Computed values

* dissociation of adsorbed Mo(CO)4 into adsorbed Mo(CO)3 and CO on the Si-terminated Mo3Si(110) surface: r2SCAN+rVV10//rev-vdW-DF2 (remark: the same calculation in rev-vdW-DF2 missed its lab check; no saddle, as the path falls straight to the products) energy of the proposed path's top above the adsorbed reactant 0.36 eV
* gas-phase reaction ZnMe(SiH3) → ZnMe + SiH3: CCSD(T)//PBE0-D3(BJ) bond dissociation enthalpy at 298 K 296.2 kJ/mol
* the reactant complex of the gas-phase reaction Al(CH3CH(CH3)O)(CH3)2 + Si(OH)(CH3)(OSiH3)2 → Al(OSi(CH3)(OSiH3)2)(CH3)2 + CH3CH(CH3)OH, singlet; second reactant: a molecular model of a silanol beside a methyl; surface modeled: a low-k organosilicate: PW6B95-D3(BJ)//ωB97X-D3(BJ) (remark: not checked against measurements) enthalpy at 298 K relative to the separated reactants -100.8 kJ/mol
* Be-doped rock-salt MgO (1 Be replacing Mg in 16 formula units), pseudomorphic (111) layer on TiN, Cm symmetry: HSE06 on r2SCAN+rVV10 geometries (remark: not checked against measurements) calculated band gap 6.2 eV
* a-In-Ga-Zn-O (In:Ga:Zn = 2:1:3) containing an H_i defect, E_F at CBM, ½H2 as reference state, 162-atom structure no. 4: r2SCAN (remark: a learned potential made the glass; the activation energy is too high, to judge by measurements) lowest formation energy plus long-range migration barrier (charge +1) -0.18 eV
* TiC (titanium monocarbide) (space group No. 225), (110) surface, stepped cleavage, 15.3 Å slab model with lateral cell dimensions of 4.33 × 6.12 Å: r2SCAN work function 4.2 eV [measured: work function 3.7 eV ((110) face)]
* clean CoSi2(111) with the surface stacking sequence Si/Co/Si, N atom (bonded to 2 C and Hf, and to Si of the surface; one of 3 alike) of intact adsorbed Hf(NMe2)4, areal coverage of 0.91 per square nanometer: r2SCAN on r2SCAN+rVV10 geometries Bader charge of N (ground state) -1.51 e, Bader charge of N (with the core hole, counting its charge) -1.33 e, adsorbate's gain of Bader electrons with the core hole (which overstates the charge transfer) 0.53
* hexagonal wurtzite Al0.67Sc0.33N(0001) slab between the Al-terminated (001) surfaces of two CoAl electrodes shorted together, 8 cation layers, cation-ordered alloy with the minority species in zigzag chains, CsCl-structured CoAl strained into lattice match with the film, sharp-interface monodomain model: r2SCAN+rVV10 (remark: not checked against measurements; sensitive to spin) electric displacement field in the film's middle 113.6 μC/cm²
* gaseous Ta(NEt2), name: (diethylamido)tantalum: PBE0-D3(BJ)//ωB97X-D3(BJ) (remark: not checked against measurements; a ground state's spin is unsure) adiabatic ionization energy (the cation is rearranged) 6.11 eV
* gas-phase reaction Zn(iBu)Cl → ZnHCl + Me2C=CH2: ωB97M-V//PBE0-D3(BJ) (remark: not checked against measurements) activation enthalpy at 298 K (one step) 195.7 kJ/mol, Gibbs energy of activation at 298 K and 1 bar (one step) 198 kJ/mol, Gibbs energy of activation at 500 K and 1 bar (one step) 199 kJ/mol, Gibbs energy of activation at 700 K and 1 bar (one step) 199 kJ/mol
* monoclinic HfO2 (space group P21/c), F on O's site next to F on O's site, charge -1, spin 1/2, on the O site with 3 Hf at a mean 2.08 Å and the O site with 3 Hf at a mean 2.08 Å, about C1 symmetry, nucleus: Hf with 7 O at 2.07 to 2.24 Å, 3.34 Å from the atom with the most spin: DD-PBE0 on HSE06 geometries net spin on the atom (in its Voronoi cell) 0.052 electrons
* thermal ALD of NiSi on Ni/Si-terminated NiSi(111) from Ni(tmeda)Cl2, then SiH3Cl, doses: 10 Pa for 2 s then 100 Pa for 10 s, with 5 s purges, tmeda: tetramethylethylenediamine: a mean-field microkinetic model on RPBE//rev-vdW-DF2 (worse than guessing on published processes) (remark: this model missed its lab check; growth from the precursor alone may be false; the model has no sink for the precursor's carbon, so any that stays limits growth; some by-products' volatility is assumed; the precursor may be bound too weakly, as this method favours another spin; no growth of NiSi; that may be false, as this functional puts deposition too far uphill) net Ni growth per cycle (100 °C) 0.00 atoms/nm², net Si growth per cycle (100 °C) 0.00 atoms/nm², net Ni growth per cycle (200 °C) 0.012 atoms/nm², net Si growth per cycle (200 °C) 0.0058 atoms/nm²
* isolated Al_ad on H:Si(100)-(2×1) (one Si–H bond per dimer atom): HSE06+D3(BJ)//r2SCAN+rVV10 (remark: the same calculation in r2SCAN+rVV10 missed its lab check on metal adatoms) adsorption energy from the free atom (negative if bound) -1.329 eV
* SiC (4H polytype, (0001) surface, one H bound to each top Si), reaction Si-H* + HfCl4 → Si-HfCl3* + HCl, 0.98 nm² surface unit cell: optB88-vdW//r2SCAN+rVV10 (remark: r2SCAN+rVV10 missed its lab check on barriers; on the hexagonally stacked one of this polytype's two terraces) activation barrier (from the adsorbed state) 2.79 eV, transition-state energy (relative to the separated reactants) 2.35 eV
* one Cl atom replacing one O atom in amorphous In-Zn oxide (In:Zn atomic ratio 1:3), fourfold oxygen site, bonds before substitution 1.98, 2.03 and 2.04 Å to Zn and 2.06 Å to In, ε_F at the CBM, ½Cl2 and ½O2 as references: r2SCAN (remark: a learned potential made the glass; not checked against measurements; one site in one model) formation energy (charge +1) 1.37 eV
* the gas-phase reaction GaMe2(CH2Ph) → GaMe2 + CH2Ph: ωB97M-V//PBE0-D3(BJ) (remark: not checked against measurements) bond dissociation enthalpy at 298 K 265.3 kJ/mol, Gibbs energy of reaction at 298 K and 1 bar 214 kJ/mol, Gibbs energy of reaction at 500 K and 1 bar 176 kJ/mol, Gibbs energy of reaction at 700 K and 1 bar 138 kJ/mol
* the gas-phase dissociative ionization e⁻ + EtOH → C2H5 + OH⁺ + 2 e⁻, parent molecule: ethanol: PBE0-D3(BJ)//ωB97X-D3(BJ) thermochemical threshold energy at 0 K 16.79 eV
* amorphous In-Ga-O with In:Ga = 3:1, O atom (bonded to 3 In; to 4 In without the defect; 3.50 Å from the defect) at interstitial H (charge +1; as a hydroxyl; nearest metals In at 2.7 Å, In at 2.8 Å, In at 2.8 Å, In at 3.0 Å and In at 3.0 Å): LAK on r2SCAN geometries (remark: such values missed their lab check; a learned potential made the glass; includes a lasting rearrangement of the glass) quadrupole coupling C_Q of ¹⁷O -3.71 MHz
* CoSi(100) slab with one Ni atom substituted at the Co site 0.1 Å below its Co/Si-terminated surface: r2SCAN+rVV10 on rescaled rev-vdW-DF2 geometries (remark: the same calculation in rev-vdW-DF2 missed its lab check on pure metals; the slab may have a lower magnetic state; the clean slab may be magnetic) substitution energy (Ni taken from ferromagnetic solid Ni, Co returned to ferromagnetic solid Co) -0.50 eV
* Al-doped rutile TiO2 with 2 Al replacing Ti and 1 O vacancy per 16 formula units, lowest-energy configuration found, (001) film under +1% biaxial strain, space group Cm: PBEsol (remark: not checked against measurements; the rutile cell can't hold a distortion that may lower it) lowest zone-center optical phonon (47-atom cell, no LO-TO splitting) 60 cm-1, highest zone-center optical phonon (47-atom cell, no LO-TO splitting) 874 cm-1
* fluorine-containing 70° asymmetric GB with boundary planes (10 -6 -4 1) and (8 -6 -2 -9) in hcp ruthenium, lowest arrangement found, 1.99 solute atoms per nm²: r2SCAN (remark: the solute changed the boundary's structure) shortest F-Ru distance 2.06 Å, mean Bader charge of the F solute atoms -0.69 e, mean Voronoi volume of the F solute atoms 15.5 Å³
* bare Ir(111), reaction Ru(EtCp)2 → C14H17Ru* + H* (dissociative adsorption), 1.02 nm² cell: r2SCAN+rVV10 (remark: other bonds change too) zero-point correction to the activation barrier (from the start of the path) -0.13 eV, zero-point correction to the transition-state energy (relative to the separated reactants) -0.15 eV, zero-point correction to the reaction energy (from the separated reactants to the product) -0.16 eV
* amorphous InGaZnO4 of low density (5.24 g/cm³), Zn atom (bonded to 4 O; 2.57 Å from the defect) at interstitial H (charge +1; as a hydroxyl; nearest metals Zn at 2.5 Å, Zn at 2.6 Å, Zn at 2.6 Å, In at 2.7 Å and In at 3.2 Å): LAK on r2SCAN geometries (remark: such values missed their lab check; a learned potential made the glass; includes a lasting rearrangement of the glass) quadrupole coupling C_Q of ⁶⁷Zn -22.4 MHz
* gaseous WF2, name: tungsten difluoride: binary-encounter-Bethe (BEB) theory on Hartree-Fock orbitals with an ωB97M-V threshold (remark: not checked against measurements; Hartree-Fock's electronic state may differ from DFT's; a ground state's spin is unsure) total electron-impact ionization cross section at 70 eV 6.20 Å², total electron-impact ionization cross section at 100 eV 6.30 Å², total electron-impact ionization cross section at 200 eV 5.43 Å², total electron-impact ionization cross section at 500 eV 3.45 Å², total electron-impact ionization cross section at 1000 eV 2.17 Å²